DFT results

r2SCAN+rVV10 run on C10H12N4O (space group P2/c, no. 13) finished: band gap pressure coefficient = -153 meV/GPa, computed slope of E_g versus the natural logarithm of volume = 1.93 eV, computed dE_g^dir/d ln V = 1.74 eV, bulk modulus (K) = 12.6 GPa
r2SCAN+U+rVV10 run on Rb3Ti2Br9 (space group Cmc21, no. 36) finished: band gap pressure coefficient = -77.5 meV/GPa, computed slope of E_g versus the natural logarithm of volume = 1.29 eV, computed dE_g^dir/d ln V = 1.23 eV, fractional change in magnetic moment per fractional change in volume = 0.08, bulk modulus (K) = 16.6 GPa
DFT (r2SCAN) run on Ba7Ir(BO3)6 (space group R-3) finished: band gap pressure coefficient = -3.2 meV/GPa, computed slope of E_g versus the natural logarithm of volume = 0.22 eV, computed dE_g^dir/d ln V = 0.12 eV, bulk modulus (K) = 69.8 GPa
DFT (r2SCAN) run on pyrochlore Eu2Ti2O7 finished: band gap pressure coefficient = 6.5 meV/GPa, computed slope of E_g versus the natural logarithm of volume = -1.24 eV, computed dE_g^dir/d ln V = -1.24 eV, fractional change in magnetic moment per fractional change in volume = 0.17, bulk modulus (K) = 191 GPa